We ran LDA on r2SCAN+rVV10 geometries on Al impurity replacing Hf at the 180° DW on (010) in the polar o-phase (Pca2_1) of HfO2 (tetragonal pattern conserved, polar layers in registry, ε_biax = +1% perpendicular to the polar axis, q = -1, defect at (0, 0, 0) in fractional coordinates of the non-polar parent cell, 53 Å² of wall per defect) (remark: not checked against measurements; uncorrected for its images' field, which can attract the wall) and found that its binding energy of the defect to the domain wall, positive for attraction is 0.444 eV and its defect energy offset between the two domains, magnitude is 0.000 eV.
When the band of the antisymmetric deformation of CH3 bonded to N (mixed with the antisymmetric deformation of CH3 bonded to C; 6 modes per cell) at the reacting site after the step N-H* + Hf(NEtMe)4 → N-Hf(NEtMe)3* + HNEtMe on fully passivated Si(100)-2×1 with one NH2 on each dimer atom along one side of the row and one H on each along the other (lateral cell size 1.2 nm²) is calculated with r2SCAN+rVV10 (remark: the product may have lower forms), the contribution of the assigned motion to the band is 71 %.
When an F atom (bonded to Mo, and to Hf of the surface; one of 3 alike) of intact adsorbed MoF6 on amorphous HfO2 surface at a coverage of 6.7 F atoms per nm² (coverage = 0.84/nm2) is calculated with r2SCAN ΔSCF on r2SCAN+rVV10 geometries (remark: not checked against measurements; one small patch, and a learned potential made the glass; the surface is metastable, as it has a lower form; a bond of the surface opens), the F 1s core-level shift (CLS) from the line of F bound to Mo in gas-phase MoF6 is -2.48 eV, the initial-state term of ΔEB(F 1s) relative to F attached to Mo in MoF6 gas is -1.39 eV and the final-state contribution to the F 1s core-level shift relative to F bonded to Mo in gas-phase MoF6 is -1.09 eV.
We ran HSE06-D3(BJ)//r2SCAN+rVV10 on the reaction Ga(TMEDA)* + 3 F* → Ga vacancy + GaF3(TMEDA)(g) (TMEDA = tetramethylethylenediamine) at a top Ga atom (originally bonded to 6 F) on GaF3(01-12) at its sixfold site (2.01 nm² cell) (remark: not checked against measurements) and found that its desorption energy (E_des) of the etch product is 4.91 eV.
When one triplet O2 molecule in a-SiOₓ (x = 1.5, Si44O66 model) (at one cell's bottleneck, in a ring of 10 Si and 9 O atoms, centred 2.49 Å from the nearest atom of the undisturbed glass, closest contact O to O 2.65 Å) is calculated with PBE0-D3(BJ) on r2SCAN+rVV10 geometries (remark: not checked against measurements; the glass is a bond-switching model; the search can miss sites where the gas takes an electron or reacts), the activation energy for permeation, from the gas phase to the top of the easiest path through the glass is 0.10 eV and the overall diffusion barrier along the optimal minimum-energy path (MEP) through the glass, referenced to the lowest-energy site is 0.32 eV.
We ran r2SCAN with HSE06 band edges on Ba on Ga's site in Ga7AlAs8 [F-43m] (an ordered alloy, on the 24g site with 4 As neighbours at a mean 2.46 Å) (remark: this method missed its lab check) and found that its upper limit of the stable charge-state range is 1 e and its lowest stable defect charge state is -1 e.
When w-Al0.67Sc0.33N:Y with Y at 16.7% of cation sites ((0001) film, equibiaxial strain -2%, one SQS realization (Al24Sc16Y8N48), lowest unconstrained path found for polarization switching in 48 f.u.) is calculated with r2SCAN+rVV10 (remark: not checked against measurements), the polarization reversal barrier is 55.1 meV per formula unit.
When a manganese–vacancy defect pair (Mn_{Ga}–Va_{N}) in GaN (spin magnetic moments of 4 and 3 μB in charge states +3 and +2, respectively) is calculated with DD-r2SCAN (remark: a lower electronic state was found; such barriers missed their lab check, and real ones can be far lower), the Marcus barrier for conduction-band electron capture by the +3 charge state is 1.60 eV, the hole capture barrier Eb (classical, CCD, initial charge state q = +2) is 0.01 eV and the Marcus barrier for hole capture in charge state +2 is 0.01 eV.
We ran r²SCAN on an O atom (neighbours Ga at 1.83 Å (which has 4 O), Zn at 2.04 Å (4 O), Zn at 2.08 Å (4 O), Zn at 2.23 Å (5 O); 3.88 Å from the defect) at an O vacancy (charge +2; the missing O was bonded to 4 Zn; nearest metals Zn at 1.6 Å, Zn at 1.9 Å, Zn at 2.2 Å, Zn at 2.5 Å and Zn at 3.1 Å) in amorphous oxide of Ga and Zn in the atomic ratio 1:5 (remark: not checked against measurements; a learned potential made the glass; includes a lasting rearrangement of the glass; without the cell's charged background, about 0.2 eV higher per unit of positive charge; with the core hole its sign may differ) and found that its initial-state oxygen 1s core-electron binding energy minus its mean value in the film without defects is 0.00 eV and its initial-state oxygen 1s core-electron binding energy minus that of the same atom without the defect is -0.82 eV.
When a Ta atom (bonded to 1 O at 2.02 Å and 5 N at 2.06 to 2.22 Å; bonded to the added O; 2.3 Å into the electrode from the electrode's outer plane) at interstitial O (3.4 Å into the electrode from the electrode's outer plane) in a stack of m-HfO2(001) between two TaN(001) contacts is calculated with PBEsol ΔSCF on r2SCAN geometries (remark: atoms' shifts narrowly missed their lab check; one small model of the interface; the stack has a lower, rebuilt form; includes a wider rearrangement of the stack), the Ta 4f chemical shift with respect to TaF5 vapour (solid's binding energy from the Fermi level, vapour's from the vacuum level) is -11.10 eV, the EB(Ta 4f) − mean EB(Ta 4f, defect-free electrode interior) is 0.40 eV, the initial-state Ta 4f CLS vs. the mean electrode-interior line without the defect is 0.36 eV and the Ta 4f BE shift due to core-hole screening, relative to the mean line inside the electrode with the defect absent is 0.04 eV.
We ran GGA-PBEsol on diffusion of Sn along the Rh(111)–α-quartz SiO2(0001) coincidence boundary, SiO2 being O-terminated (13:4 supercell match, relative rotation 13.9°, with the strain (-1.5% and -1.5%) applied to SiO2) (remark: the same calculation in r2SCAN missed its lab check; an idealized interface; metastable, as the host can rebuild around the defect) and found that its relative energy of the Sn interstitial or interstitialcy, referenced to the most stable Sn state there is 0.97 eV.
We ran harmonic transition-state theory on rev-vdW-DF2 on the reaction Ni(EtCp)2* → Ni(EtCp)* + (EtCp)* on Al/Ni-terminated NiAl(110) precovered with 11.0 H per nm² (simulation cell of 1.64 nm² in the surface plane) (remark: this method missed its lab check on clean surfaces' barriers; may be too fast, as any rise to the separated fragments isn't counted) and found that its log10 of the forward rate constant in s⁻¹ at 200 °C is 5.7, its log10 of the forward rate constant in s⁻¹ at 300 °C is 6.7 and its log10 of the forward rate constant in s⁻¹ at 400 °C is 7.4.
We ran r²SCAN on a chlorine–hydrogen defect pair (Cl_{C}–H_{i}) in 4H-SiC (hexagonal C site, spin moment 0 μB in charge state 0 and 1 μB in charge state -1) (remark: a lower electronic state was found; the carrier changes its orbital on the way; depends on the cell's size; such barriers missed their lab check, and real ones can be far lower) and found that its classical electron trapping barrier from configuration-coordinate potential energy curves, defect charge 0 before capture is 0.11 eV, its Marcus barrier for conduction-band electron capture by the 0 charge state is 0.09 eV and its Marcus barrier for hole capture in charge state -1 is 2.03 eV.
We ran r²SCAN on the (0001) surface plane of ZnO [P63mc] (20.9 Å WZ slab, stepped termination (2D cell 6.48 Å, 6.48 Å, 60°), Zn site 2.20 Å inward of one face's outermost atom) (remark: may depend on the slab's thickness) and found that its Bader effective charge Q is 1.26 e and its shortest Zn-O interatomic distance is 1.947 Å.
We ran r²SCAN on amorphous gallium zinc oxide (Ga:Zn = 2:1 in atomic ratio) with interstitial fluorine (at a site where it rests at charge -1 as a fluoride ion, with F bonded to Zn at 2.05 Å, Zn at 2.09 Å, Zn at 2.29 Å, Zn at 2.33 Å, Fermi level at the conduction band minimum, against ½F2) (remark: a learned potential made the glass; not checked against measurements; one site in one model; includes a lasting rearrangement of the glass) and found that its E^f (q = -1) is -3.78 eV.
When a self-supporting film (orientation (110), thickness 2.94 nm) of MoSi2 [I4/mmm] (13 atomic layers thick, top surface covered by an ordered fluorine overlayer at 5.6 atoms nm⁻², T = 300 K, current ∥ [1-1-1], from atomic-sphere projections) is calculated with r²SCAN, the fraction of the ballistic conductance carried by layer 6 from the top (Mo/Si) is 3.7 %, the fraction of the ballistic conductance carried by layer 7 from the top (Mo/Si) is 3.5 %, the fraction of the ballistic conductance carried by layer 8 from the top (Mo/Si) is 3.6 %, the fraction of the ballistic conductance carried by layer 9 from the top (Mo/Si) is 4.0 %, the fraction of the ballistic conductance carried by layer 10 from the top (Mo/Si) is 4.4 % and the fraction of the ballistic conductance carried by layer 11 from the top (Mo/Si) is 4.9 %.
When the aqueous equilibrium [Y(C2H4NO2)(H2O)6]²⁺ ⇌ [Y(C2H4NO2)(OH)(H2O)5]⁺ + H⁺ (ligand, in any protonation state: glycinate) is calculated with LC-ωPBE-D3(BJ)/SMD//B3LYP-D4 with no outer waters and a literature proton hydration energy (remark: the same calculation in ωB97M-V/SMD missed its lab check; the method's mean absolute error on like measurements is 4.1 log units), the pKa (25 °C) is 10.5.
We ran rev-vdW-DF2 on the reaction Ti(CH3)Cl3* → Ti(CH3)Cl2* + Cl* on Si-terminated C54-TiSi2(111) precovered with 8.8 Si per nm² (1.36 nm² cell) and found that its Ti–Cl distance in the transition state, breaking bond is 2.70 Å, its ν‡ (magnitude of the imaginary frequency, fixed slab) is 73 1/cm, its q_Bader(ads) at the TS is -0.32 e and its zero-point vibrational energy correction to the forward reaction barrier is -0.01 eV.
We ran r²SCAN on α-Ga2O3 (R-3c) with Ce/(Ce+Ga) = 6.25% (2.6×10²¹ cm⁻³) (regularly spaced neutral dopants, constrained to the pristine r2SCAN cell, no SO coupling) (remark: not checked against measurements; dopant states pin the Fermi level, so the carrier count is an estimate) and found that its mean energy of the lowest majority-spin Ce f level in the conduction band (above the valence band edge) is 4.28 eV, its bottom of the lowest majority-spin Ce f level in the conduction band (above the valence band edge) is 4.26 eV, its top of the lowest majority-spin Ce f level in the conduction band (above the valence band edge) is 4.29 eV, its filling of the lowest majority-spin Ce f level in the conduction band is 93 % and its share on Ce of the lowest majority-spin Ce f level in the conduction band is 97 %.
When an O atom (bonded to 3 In and 1 Ga; 3.83 Å from the defect) at an O vacancy holding one H (charge -1; as H on metal; the missing O was bonded to 1 In and 2 Ga; nearest metals In at 1.7 Å, Ga at 1.9 Å, Ga at 2.4 Å, In at 3.2 Å and Ga at 3.4 Å) in amorphous oxide of In and Ga in the atomic ratio 2:1 is calculated with HSE06 on r2SCAN geometries (remark: such values missed their lab check; a learned potential made the glass; it may ionize in a larger cell; metals trap two of the electrons, and in HSE06 such forms are almost never as stable as charge +1), the ¹⁷O quadrupole coupling C_Q (eQV_zz/h) is -2.96 MHz.
When the reaction HF(g) → F(surface) + 1/2 H2(g) on niobium (110) surface, bare before adsorption, with 6.5 × 10¹⁴ F atoms/cm² adsorbed (lateral cell area of 0.92 nm²) is calculated with RPBE//r2SCAN+rVV10 (remark: r2SCAN+rVV10 missed its lab check), the mean differential reaction energy over the range from zero to this coverage is -1.70 eV.
When an O vacancy near the interface of amorphous La2O3 on amorphous SiO2 (1.5 Å into the amorphous La2O3 from interface 2, total charge +1, reaction: H in the O vacancy → the vacancy + H on a nearby anion) is calculated with HISS (remark: one path at one site in one model; a lower spin state wasn't relaxed; not checked against measurements), the ΔE‡ (forward) is 2.77 eV, the backward barrier is 0.73 eV and the energy of reaction (final minus initial state) is 2.04 eV.
We ran r2SCAN+rVV10 on Bi (single atom) / free-standing pristine 1L 1T-SnS2 (remark: this method missed its lab check; may not be converged; a lower state that displaces an atom of the sheet isn't counted) and found that its adsorption energy at the most stable site, relative to the isolated atom (positive = bound) is 0.74 eV and its energy at the most stable site relative to bulk Bi is 1.81 eV.
When a C atom (in C4H10AlO; bonded to 3 H and Al) of the adsorbed product of the step O-H* + AlMe2(OiPr) → O-AlMe(OiPr)* + CH4 on hydroxylated monoclinic ZrO2(001), with 7.5 bridging OH per nm² (coverage 0.93 per nm²) is calculated with r2SCAN on r2SCAN+rVV10 geometries (remark: the product may have lower forms), the Bader effective charge of carbon in the ground state is -0.72 e, the C Bader charge (core-hole state, incl. hole charge) is -1.34 e and the core-hole-induced increase in the adsorbate's Bader electron count (overestimates CT) is 0.12.
We ran RPBE//rev-vdW-DF2 on CO2 adsorbed on Si-terminated Mo3Si(110) precovered with 3.0 CO per nm² (1.35 nm² cell) (remark: the same calculation in rev-vdW-DF2 missed its lab check on clean surfaces) and found that its surface binding energy of the adsorbate, Eb (negative if bound) is 0.35 eV and its change in adsorption energy relative to the clean surface (positive = weaker binding) is -0.07 eV.
When randomly distributed substitutional Zr on Al sites in CuAl2 [I4/mcm] (c = 6.2/100 per lattice site, or 9% relative to Al sites only) is calculated with r2SCAN on PBEsol geometries (remark: many defects may have changed form on relaxing; not fully relaxed), the density of states at the Fermi level is 0.32 states/(eV atom).
When a vacuum-separated ZrO2 (100) slab containing 6 cation planes and constructed from the non-centrosymmetric orthorhombic structure (space group Pca2_1) (Dy-doped in the second cation plane, 2 Zr replaced and 1 O removed per 1×2 cell of 51 Å², no adsorbates, polar axis c) is calculated with r2SCAN+rVV10 (remark: this method missed its lab check; the doped film is only metastable; the doped film is only metastable with the dopants in the middle; includes a rearrangement of a face with the dopants in the middle), the E_seg(Dy) vs. slab center, negative means segregation is favored is -0.133 eV per Dy.
We ran r2SCAN+rVV10 on rev-vdW-DF2 geometries on an ordered monolayer of the phosphonic acid C10H6F17O3P (R-PO(OH)2 → RPO3H* + ½ H2, R = 1H,1H,2H,2H-perfluorodecyl) on clean (110) facet of RuAl (remark: this kind of calculation missed its lab check; r2SCAN+rVV10's magnetism here may be an artefact) and found that its optimal packing density among 2.28, 2.66 and 3.19 (lowest energy per molecule) is 3.19 molecules/nm².
When Si–Ge bond oxidation by aqueous H2O2/HF in the SiH(GeH3)2-GeH3 cluster model of SiGe (1 mol dm⁻³ preassociated etchant, 3 further water molecules treated explicitly, oxidation in more than one elementary step) is calculated with ωB97M-V/SMD//B3LYP-D4 (remark: this method missed its lab check; ωB97M-V's barriers for Ge and SiGe are far above those from measured etch rates), the Gibbs energy of activation at 25 °C taken as the largest increase from the reactants or any preceding minimum is 138.2 kJ mol⁻¹ and the log10 of the Eyring rate constant per bond (s⁻¹) at 25 °C and 1 M preassociated etchant is -11.4.
When an N vacancy (charge +1; 1.2 Å into the amorphous Si3N4 from the interface; nearest its centre are Si at 1.6 Å, Si at 1.7 Å and N at 2.6 Å) in a stack of Si3N4 film on the Si(111) substrate is calculated with PBEsol on HSE06 geometries (remark: atoms' shifts narrowly missed their lab check; one small model of the interface; atoms move off their sites), the defect-induced initial-state Si 2p core-level shift for one atom 1.6 Å from the defect center is 0.03 eV, the defect-induced initial-state Si 2p core-level shift for one atom 1.7 Å from the defect center is 0.37 eV, the defect-induced initial-state N 1s core-level shift for one atom 2.6 Å from the defect center is 0.67 eV, the defect-induced initial-state Si 2p core-level shift for one atom 2.9 Å from the defect center is 0.38 eV, the defect-induced initial-state N 1s binding-energy shift for one atom 3.0 Å from the defect center (lower-valued of 2 site types at that distance) is 0.16 eV and the initial-state contribution to the defect-induced N 1s binding-energy shift ΔEB of an individual atom 3.0 Å from the defect center (algebraically higher of 2 distinct shifts at that distance) is 0.33 eV.
We ran PBEsol on HSE06 geometries on chromium replacing gallium in GaAs (charge -1, spin 2, about Cs symmetry, nucleus: Ga with 4 As at 2.43 to 2.47 Å, 3.99 Å from the atom with the most spin, mean of 2 alike) and found that its Voronoi spin population of the atom is 0.021 electrons.
We ran r2SCAN+rVV10 on the band of the O-H stretch of weakly hydrogen-bonded OH bonded to Si (the higher in wavenumber of 2 such; one mode per cell) at the reacting site after the step O-SiMe3* + MoO2Cl2 → O-MoO2Cl* + SiMe3Cl (earlier: SiMe3(NMe2) binds at O-H and loses NMe2 as HNMe2) on hydroxylated (101) face of α-cristobalite SiO2 with 4.9 OH nm⁻² present as single silanols (lateral cell size 1.6 nm²) (remark: such values missed their lab check in r2SCAN+rVV10; the product may have lower forms; rough for a hydrogen-bonded group) and found that its ν_anh (Morse estimate) is 3583 1/cm.